Computed values

With transition-state theory with Eckart tunneling on ωB97M-V//ωB97X-D3(BJ), we obtain for the oxidative addition Pt(CH$_{3}$)$_{2}$(g) + PH$_{3}$(g) → PtH(CH$_{3}$)$_{2}$(PH$_{2}$)(g) (remark: this method missed its lab check on rates; a lower saddle may exist; needs a change of spin, so may be far slower; may be far slower at low pressure; the pair may be trapped as a complex; a path in another spin may be far faster; strong spin-orbit coupling is left out) a log10 of the high-pressure-limit rate constant (cm³ molecule⁻¹ s⁻¹) for the triplet pathway at 100 °C of -27.6, a log10 of the high-pressure-limit rate constant (cm³ molecule⁻¹ s⁻¹) for the triplet pathway at 200 °C of -24.3, a log10 of the high-pressure-limit rate constant (cm³ molecule⁻¹ s⁻¹) for the triplet pathway at 300 °C of -22.1 and a log10 of the high-pressure-limit rate constant (cm³ molecule⁻¹ s⁻¹) for the triplet pathway at 400 °C of -20.5.

With transition-state theory with Eckart tunneling on ωB97M-V//ωB97X-D3(BJ), we obtain for the gas-phase ligand exchange Sb(N(CH3)2)3 + Si2H6 → SbH(N(CH3)2)2 + CH3N(CH3)SiH2SiH3 (remark: not checked against measurements) a log10 k at 100 °C (high-pressure limit, k in cm³ molecule⁻¹ s⁻¹) of -23.6, a log10 k at 200 °C (high-pressure limit, k in cm³ molecule⁻¹ s⁻¹) of -21.9, a log10 k at 300 °C (high-pressure limit, k in cm³ molecule⁻¹ s⁻¹) of -20.7 and a log10 k at 400 °C (high-pressure limit, k in cm³ molecule⁻¹ s⁻¹) of -19.9.